Calculated properties

crystal & symmetry & functional & ΔH$_f$ [eV/atom] \\
\hline
Cu10Fe2Sb4S13 & I-42m & DFT (r2SCAN) & -0.30 \\
RbK3Cd2H8 & P-3m1, No. 164 & DFT (r2SCAN) & -0.18 \\
tetragonal ScRu$_2$Si$_2$ & No. 139 & DFT (r2SCAN) & -0.85 \\
Ta3Mo5 & Immm & DFT (r2SCAN) & -0.19 \\
tetragonal LaAl$_3$Ge & No. 107 & DFT (r2SCAN) & -0.43 \\
hexagonal Sc$_8$NiGa$_3$ & No. 186 & DFT (r2SCAN) & -0.53 \\
trigonal CsGaVF$_6$ & No. 149 & r²SCAN+U & -3.01 \\
monoclinic C$_6$H$_{16}$Cl$_2$N$_4$O$_{10}$ & No. 14 & r²SCAN+rVV10 & -0.37 \\